We ran ωB97M-V//ωB97X-D3(BJ) on gaseous Zn(OiPr)2 (name: diisopropoxozinc) and found that its Zn 4s contribution to the orbital occupied by the extra electron at the optimized anion geometry is 54 %, its O 2p contribution to the orbital occupied by the extra electron at the optimized anion geometry is 14 %, its fraction of the relaxed anion's excess-electron orbital outside the occupied free-atom shells is 24 % and its root-mean-square orbital radius r_rms of the excess electron (relaxed anion) is 2.0 Å.
We ran ωB97M-V//ωB97X-D3(BJ) on gaseous Zn(SMe) (name: (methanethiolato)zinc) and found that its Zn 4s contribution to the orbital occupied by the extra electron at the optimized anion geometry is 48 %, its S 3p contribution to the orbital occupied by the extra electron at the optimized anion geometry is 40 %, its fraction of the relaxed anion's excess-electron orbital outside the occupied free-atom shells is 8 % and its root-mean-square orbital radius r_rms of the excess electron (relaxed anion) is 2.4 Å.
When gaseous ZnCl(O2CH) (name: chloro(formato)zinc) is calculated with ωB97M-V//ωB97X-D3(BJ), the Zn 4s contribution to the orbital occupied by the extra electron at the optimized anion geometry is 57 %, the Cl 3p contribution to the orbital occupied by the extra electron at the optimized anion geometry is 11 %, the O 2p contribution to the orbital occupied by the extra electron at the optimized anion geometry is 8 %, the fraction of the relaxed anion's excess-electron orbital outside the occupied free-atom shells is 20 % and the root-mean-square orbital radius r_rms of the excess electron (relaxed anion) is 2.0 Å.
We ran ωB97M-V//ωB97X-D3(BJ) on gaseous Zn(vinyl)2 (name: divinylzinc) (remark: the ion is at best metastable) and found that its Zn 4s contribution to the orbital occupied by the extra electron at the optimized anion geometry is 35 %, its C 2p contribution to the orbital occupied by the extra electron at the optimized anion geometry is 12 %, its C 2s contribution to the orbital occupied by the extra electron at the optimized anion geometry is 9 %, its fraction of the relaxed anion's excess-electron orbital outside the occupied free-atom shells is 42 % and its root-mean-square orbital radius r_rms of the excess electron (relaxed anion) is 2.5 Å.